Simulation summary

We ran PBEsol on MoS2: monolayer MoS2 with 1 Mo and 2 S removed, structure 1920d6 and found that its energy from the start is -0.09 eV.

When a (0001)-oriented surface of ilmenite-type Cl₃MgNa is calculated with r2SCAN+rVV10, the ionization potential is 7.44 eV.